DFT results

Compound, System, Method, Remark, Result
reaction Mo(PhEt)2* → Mo(PhEt)* + PhEt* on Mo(321) precovered with 0.6 PhEt per nm², "1.67 nm² cell, PhEt: ethylbenzene", r2SCAN+rVV10//rev-vdW-DF2, "the same calculation in rev-vdW-DF2 missed its lab check on clean surfaces' barriers; an adsorbate's ring lies on the surface, and has nearly left its metal", activation energy from the adsorbed reactant 0.47 eV
formation of SiCl3* and Cl* from SiCl4* on the Co/Si-terminated CoSi(100) slab at an initial coverage of 13.7 Si* per nm², slab cell with a surface area of 1.17 nm², r2SCAN+rVV10//rev-vdW-DF2, the same calculation in rev-vdW-DF2 missed its lab check on clean surfaces' barriers; the saddle is mainly another motion than the bond's breaking; the slab's lower magnetic state isn't used, activation energy from the adsorbed reactant 0.70 eV; apparent activation energy relative to the gas-phase reactant 0.25 eV